## first saddle point for oxidation of the Si-Ge bond of SiH2(GeH3)-GeH3, a cluster model of SiGe, by the HO2⁻ anion in water, 4 further explicit waters, etchant at 1 mol/L, multistep oxidation; at this point: Si-O forms
B3LYP-D4/C-PCM results
Si–Ge_LG distance (LG: leaving group): 2.386 angstrom
imaginary-mode frequency νi (magnitude): 67 cm^-1
incipient Si–O bond length: 2.311 angstrom
attack angle relative to the bond to the leaving group: 84 degrees

## the third transition state in the aqueous cleavage of the Si-Ge bond of Si(OH)3-GeH3 (a cluster model of SiGe) by OH⁻ with N(CH3)4⁺, 3 further explicit waters, etchant at 1 mol/L, its parts already together, associative path; at this point: H transfer
B3LYP-D4/C-PCM results
Si–Ge_LG distance (LG: leaving group): 4.119 angstrom
imaginary-mode frequency νi (magnitude): 1293 cm^-1

## second intermediate in the aqueous cleavage of the Si-Ge bond of SiH(OH)2-GeH3 (a cluster model of SiGe) by F⁻ with NH4⁺, 3 further explicit waters, etchant at 1 mol/L, its parts already together, associative path; at this point: with the bond broken and a new group on the center
B3LYP-D4/C-PCM results
Si–Ge_LG distance (LG: leaving group): 4.181 angstrom
length of the new Si-F bond: 1.619 angstrom
angle of the new bond relative to the bond to the leaving group: 149 degrees

## third intermediate in the aqueous cleavage of the Si-Ge bond of SiH3-GeH3 (a cluster model of SiGe) by F⁻ with NH4⁺, 3 further explicit waters, etchant at 1 mol/L, its parts already together, associative path; at this point: with the bond broken and a new group on the center
B3LYP-D4/C-PCM results
Si–Ge_LG distance (LG: leaving group): 4.193 angstrom

## intermediate in the aqueous oxidation of the Si-Ge bond of Si(OH)3-GeH3 (a cluster model of SiGe) by H2O2 with HF, 3 further explicit waters, etchant at 1 mol/L, its parts already together, multistep oxidation; at this point: adduct
B3LYP-D4/C-PCM results
Si–Ge_LG distance (LG: leaving group): 2.424 angstrom

## the third intermediate in the aqueous cleavage of the Si-Ge bond of SiH2(GeH3)-GeH3 (a cluster model of SiGe) by F⁻, 4 further explicit waters, etchant at 1 mol/L, associative path; at this point: with the bond broken and a new group on the center
B3LYP-D4/C-PCM results
Si–Ge_LG distance (LG: leaving group): 4.478 angstrom

## intermediate 2 of the SiF3-Ge(GeH3)3 + HF2⁻ reaction in water (Si–Ge scission, cluster model of SiGe), 3 further explicit waters, etchant at 1 mol/L, associative path; at this point: adduct
B3LYP-D4/C-PCM results
Si–Ge_LG distance (LG: leaving group): 2.474 angstrom

## second intermediate in the aqueous cleavage of the Si-Ge bond of Si(OH)-Ge at a corner of a ten-atom cage cut from silicon and capped with H, as on a (111) face, with Si elsewhere (a cluster model of SiGe) by HF, 3 further explicit waters, etchant at 1 mol/L, associative path; at this point: with the bond broken and a new group on the center
B3LYP-D4/C-PCM results
Si–Ge_LG distance (LG: leaving group): 3.902 angstrom
length of the new Si-F bond: 1.659 angstrom
angle of the new bond relative to the bond to the leaving group: 178 degrees